DFT results

We ran DFT-r2SCAN on AlCoLu in P3m1 and found that its maximum on-site magnetic moment is 1.54 μB, its μ_0M is 0.25 T, its spin polarization ratio at the Fermi energy (absolute value) is 27 % and its FM stabilisation energy against the most favourable competing order is 10 meV per magnetic atom. When BaCoMnOS2 in P21/m is calculated with DFT-r2SCAN, the maximum on-site magnetic moment is 3.61 μB, the μ_0M is 0.00 T and the FM stabilisation energy against the most favourable competing order is -197 meV per magnetic atom. We ran DFT-r2SCAN on F8NiRu in C2/m (remark: the magnetic order is undecided) and found that its maximum on-site magnetic moment is 1.50 μB, its μ_0M is 0.00 T and its FM stabilisation energy against the most favourable competing order is -21.5 meV per magnetic atom. We ran DFT-PBE on Cr3Ir in Pm-3n and found that its maximum on-site magnetic moment is 1.04 μB, its μ_0M is 0.00 T, its spin polarization ratio at the Fermi energy (absolute value) is 0.0 % and its FM stabilisation energy against the most favourable competing order is -17 meV per magnetic atom.